* non-crystalline In–Ga–Zn oxide with [In]:[Ga]:[Zn] = 5:1:6, nearest metal to an H on metal at an O vacancy holding one H (charge -1; with two electrons trapped on metals): HSE06 ΔSCF on r²SCAN geometries (remark: not checked against measurements; a learned potential made the glass; most sites may ionize in a larger cell; some sites aren't minima in HSE06; some sites include a lasting rearrangement of the glass; most sites are probably less stable than at charge +1) 1-sigma scatter of the Zn 2p core-electron binding energy shift (ΔCEBE) across 13 sites where the atom concerned is zinc 0.20 eV
* non-crystalline In–Ga–Zn oxide with [In]:[Ga]:[Zn] = 1:1:2, nearest metal to an H on metal at an O vacancy holding one H (charge -1; with two electrons trapped on metals): r²SCAN ΔSCF (remark: not checked against measurements; a learned potential made the glass; some sites may ionize in a larger cell; some sites include a lasting rearrangement of the glass; most sites are probably less stable than at charge +1) 1-sigma scatter of the Zn 2p core-electron binding energy shift (ΔCEBE) across 18 sites where the atom concerned is zinc 0.32 eV
* gallium zinc oxide (amorphous, 5 Ga per 1 Zn), nearest metal to an H on metal at an O vacancy holding one H (charge -1; with two electrons trapped on metals): r²SCAN ΔSCF (remark: not checked against measurements; a learned potential made the glass) 1-sigma scatter of the Zn 2p core-electron binding energy shift (ΔCEBE) across 4 sites where the atom concerned is zinc 0.20 eV